With HSE06 hybrid DFT, we obtain for SrHfF6 (#225) (R-3 starting geometry) a theoretical bandgap of 9.28 eV.